[r²SCAN+rVV10] Ce2 Rb3 S6 Sc1 in C2/m: conduction-band effective mass = 0.91 m₀
[r²SCAN+U+rVV10] Cs3NiCl7 in P4/mbm: conduction-band effective mass = 10.00 m₀
[r²SCAN+rVV10] C10H16N10S2Zn in C2/c: conduction-band effective mass = 11.00 m₀
[r²SCAN+rVV10] C16H19NO4 in P21: conduction-band effective mass = 42.00 m₀
[r²SCAN+U+rVV10] Ge1 I4 V1 in C2/m: conduction-band effective mass = 0.47 m₀
[r²SCAN+rVV10] Ag2 Br6 Pt1 in R-3: conduction-band effective mass = 1.60 m₀
[r²SCAN+U] Cs1 Cu1 F5 Ni1 in Imma: conduction-band effective mass = 2.70 m₀
[DFT-r2SCAN] CaAl2SiO6 in P1: conduction-band effective mass = 0.46 m₀
[r²SCAN+rVV10] C30H16Cl2CuN4O4 in P-1: conduction-band effective mass = 6.10 m₀
[r²SCAN+U] SrZnMnF6 in P312: conduction-band effective mass = 0.54 m₀
[r²SCAN+rVV10] Ba1 Br6 Ca1 Sr1 in P-31c: conduction-band effective mass = 0.39 m₀
[DFT-r2SCAN] Sc3RhO6 in R-3: conduction-band effective mass = 3.30 m₀